r²SCAN shifted to the HSE06 gap gives KSr2BiF8 in I4/mmm a long-wavelength refractive index of 1.56, a high-frequency relative permittivity of 2.43, a refractive index at a wavelength of 589 nm of 1.57, a long-wavelength refractive-index anisotropy of 0.006, a Δn at 589 nm of 0.006 and a V_d of 57.

r2SCAN predicts that La2Ga in Pnma has a CIELAB lightness of 83, an a* coordinate in CIELAB color space of -1, a CIE b* of 0.00 and a C* of 1.

r²SCAN+rVV10 predicts that Cs2Ni2PtSe4 in Fmmm has a m_h* along a of 1.1 m_e and a m_h* (∥ b) of 1.4 m_e.

r2SCAN gives C15 LuRh2 in Fd-3m an interband ε_2 at 0.5 eV of 85, an interband ε_2 at 0.75 eV of 73, an interband ε_2 at 1 eV of 62, an interband ε_2 at 1.25 eV of 47, an interband ε_2 at 1.5 eV of 46 and an interband ε_2 at 2 eV of 24.

Experiment gives Fe2TiO4 (phase not stated) an ordered moment of 4.2 μB (for Fe, 4.2 K). HSE06 gives Fe2TiO4 (iron orthotitanate) in C2/c a magnitude of the largest Fe magnetic moment within atomic spheres of 3.41 μB.

r²SCAN+rVV10 gives Eu2OI2 in Ibam a compression modulus of 32 GPa.

r2SCAN gives BaSr2ZnO4 in Cmcm a compression modulus of 90 GPa.

r²SCAN+U+rVV10 gives V3SIBr6 in Cm a total magnetic moment per atom of 0.5 Bohr magnetons per atom.